elementary step CH3OH* ⟶ CH2OH* + H* on a Ru(0001) surface precovered with 4-isopropyltoluene at 0.6 nm⁻², 1.59 nm² cell, cymene: p-cymene
functional: optB88-vdW//rev-vdW-DF2
remark: the same calculation in rev-vdW-DF2 missed its lab check on clean surfaces' barriers
activation energy (Ea) relative to the adsorbed reactant state: 0.79 eV
Ea,rev (from separately adsorbed products): 0.87 eV